r2SCAN molecular dynamics run on bare monoclinic HfO2(-111), recoil ejection of Hf from the surface, kick 25° from the outward normal at a random open azimuth to the Hf atom, which has 6 Hf-O bonds to the surface and lies 0.91 Å below the highest atom, 1.31 nm² cell at 0 K, one trajectory after a recoil of 28.91 eV, the departing fragment being the kicked atoms with any ligands that hung on them, less any that have broken away (remark: may be off, as the trajectory didn't conserve energy well) finished: magnetization inside the outgoing fragment's atomic spheres at 304.28 fs = 0.00 μ_B, magnetization inside the outgoing fragment's atomic spheres at 346.73 fs = 0.00 μ_B
optB86b-vdW on r2SCAN geometries run on AlRu (space group Pm-3m), vacancy-assisted Rh migration, on Al's site, paired with a vacancy of Al, rich limits set by the pure elements or spontaneous vacancies, ignoring other compounds (remark: the same calculation in r2SCAN missed its lab check; a lower, disordered structure isn't counted; an upper bound; the vacancy wasn't relaxed in its final electronic state; diffusion in real samples may be far faster) finished: Ru-rich activation energy for diffusion via equilibrium vacancies = 5.30 eV, Al-rich activation energy for diffusion via equilibrium vacancies = 6.55 eV
r2SCAN+rVV10 with HSE06 band edges + a hydrogenic model with r2SCAN's band mass run on Ge4SSe3 (space group P-1), Er-on-Ge substitution, an ordered alloy, on the 2i site with 1 S + 2 Se neighbours at a mean 2.53 Å (remark: this method missed its lab check; 4f levels left out) finished: trap level Et − Ev (0/+) = 1.44 eV, trap depth Ec − Et (0/+) = 0.01 eV
r²SCAN run on tetragonal O3PbTi, Ar interstitial defect (remark: the guest may have taken a host atom's site) finished: nearest-neighbour distance dNN of Ar (neighbour: Ti), charge +4 = 2.53 Å, nearest-neighbour distance dNN of Ar (neighbour: O), charge +2 = 2.52 Å, nearest-neighbour distance dNN of Ar (neighbour: O), charge 0 = 2.48 Å
GGA-PBEsol run on amorphous SiO2 with 4.1 OH/nm², band of the rock of CH3 bonded to Si (the highest in wavenumber of 3 such; 2 modes per cell) at the reacting site after the step O-H* + SiMe3(OMe) → O-SiMe2(OMe)* + CH4, 1.5 nm² cell (remark: such values missed their lab check in r2SCAN+rVV10; one small patch, and a learned potential made the glass; the product may have lower forms) finished: harmonic freq. (intensity-weighted avg.) = 826 cm^-1
PBEsol ΔSCF on HSE06 geometries run on HfO2/SiO2 on Si0.75Ge0.25(001) strained to Si, Ge atom (bonded to 3 Si at 2.38 to 2.48 Å; 2.2 Å from the defect's centre; 3.2 Å into the Si0.75Ge0.25 from the Si0.75Ge0.25/SiO2 interface at the channel's upper face) at a Si vacancy (charge -1; spin moment 1 μB; 1.7 Å into the Si0.75Ge0.25 from the Si0.75Ge0.25/SiO2 interface at the channel's upper face) in a stack (remark: atoms' shifts narrowly missed their lab check; one small model of the interface; the alloy is an ordered stand-in; atoms move off their sites) finished: Ge 2p ΔBE (initial-state part, ref. mean BE inside Si0.75Ge0.25 without the defect) = -0.63 eV, total Ge 2p BE shift minus its initial-state part (ref. mean line inside defect-free Si0.75Ge0.25) = -0.17 eV
r²SCAN run on m-O2Zr, complex of a Sr-on-Zr substitution and a H interstitial defect, in its lowest form at each charge (remark: not checked against measurements) finished: relaxation volume in charge state -1 with the Fermi level at the valence band maximum = 17.9 Å3, V_rel (q = -1, EF = CBM) = 17.8 Å3, change in formation energy per unit tensile biaxial strain in the (001) plane for charge state -1 with the Fermi level at the valence band maximum = -296 meV/%, strain sensitivity of the charged-state formation energy at the VBM, q = -1, uniaxial tensile stress along [100], signed per unit tensile strain = -153 meV/%
r2SCAN on HSE06 geometries run on alpha-Al2O3, Pd-on-Al substitution, charge -2, spin 1/2, about C1 symmetry, nucleus: O with 3 Al at 1.77 to 1.88 Å and 1 Pd at 2.43 Å, 2.43 Å from the atom with the most spin (remark: in a test radical the isotropic part was over 25% off the all-electron value) finished: isotropic ¹⁷O HFCC = -3.38 MHz, uniaxial hyperfine constant b of the oxygen-17 nucleus (A∥ = a + 2b) = -2.18 MHz